Calculated properties

formula; symmetry; system; functional; remark; result
diamond cubic elemental silicon; Fd-3m, #227; rhodium at a substitutional site; DFT-r2SCAN; may be far off, from a poor partition; "net atomic charge of Rh from Bader analysis, defect charge state +1 -1.34 e; net atomic charge of Rh from Bader analysis, defect charge state 0 -1.46 e; net atomic charge of Rh from Bader analysis, defect charge state -1 -1.47 e"
hexagonal boron nitride; -; substitutional rhodium impurity at the boron site; r2SCAN+rVV10; this charge state isn't settled; net atomic charge of Rh from Bader analysis, defect charge state -2 0.50 e
(111) surface of rhodium with one adatom; -; added Rh atom (originally bonded to 3 Rh) carrying 3 HCOO, 1.55 nm² cell; r2SCAN+rVV10; "a state may be metastable; r2SCAN+rVV10's magnetism here may be an artefact"; "net Bader charge on the Rh atom 0.63 e; net Bader charge of all ligands -1.78 e; outward movement of the Rh atom 0.22 angstrom; smallest bond length linking the rhodium atom to the surface 2.52 angstrom; residual coordination number of the Rh atom to the surface 3"
monoclinic hafnium(IV) oxide; P21/c, #14; substitutional rhodium impurity at the hafnium site; DFT-r2SCAN; this charge state isn't settled; net atomic charge of Rh from Bader analysis, defect charge state +3 1.87 e
Si2ON2 (disilicon dinitride oxide); Cmc21, #36; substitutional rhodium impurity at the silicon site; DFT-r2SCAN; this charge state isn't settled; "net atomic charge of Rh from Bader analysis, defect charge state -1 1.11 e; net atomic charge of Rh from Bader analysis, defect charge state -2 0.81 e"
B-ditantalum pentoxide; -; substitutional rhodium impurity at the tantalum site; DFT-r2SCAN; -; "net atomic charge of Rh from Bader analysis, defect charge state -2 1.54 e; net atomic charge of Rh from Bader analysis, defect charge state -3 1.33 e"